Calculated properties

| Crystal | Case | Method | Remark | Energy of the heaped or upright form less the flat-lying form [eV] |
|---|---|---|---|---|
| 6-atom Ir cluster on α-SiO2(101) (cristobalite) with a surface F density of 4.9 nm⁻² | without surface reaction | r2SCAN+rVV10 | this method missed its lab check; rests on an intact structure that is metastable against reacting with the surface; the flat form isn't level | -1.48 |
| a 4-atom Nb cluster on Cu(111) | unreacted with the surface | PBEsol | the same calculation in r2SCAN+rVV10 missed its lab check | 1.22 |
| indium cluster (n = 3) on a bare TiN(100) substrate | without surface reaction | RPBE | the same calculation in r2SCAN+rVV10 missed its lab check; the program warned about an electronic state | 0.53 |
| supported Ag_3 cluster on a single layer of MoS2 | without surface reaction | PBEsol | the same calculation in r2SCAN+rVV10 missed its lab check | -0.34 |
| a 4-atom Sb cluster on bare cubic TaN(100), distorted | unreacted with the surface | r2SCAN+rVV10 | this method missed its lab check; the slab's magnetism may be an artefact; a soft, vacancy-free slab, unlike the real crystal | 0.97 |
| W 6-mer on clean Si(100) reconstructed p(2×2) with buckled dimers | without surface reaction | r2SCAN+rVV10 | this method missed its lab check; an atom lies within the surface; rests on an intact structure that is metastable against reacting with the surface; the flat form isn't level | -1.84 |
| a 4-atom Re cluster on bare α-Al2O3(0001) | unreacted with the surface | PBEsol | the same calculation in r2SCAN+rVV10 missed its lab check; the flat form isn't level | -0.16 |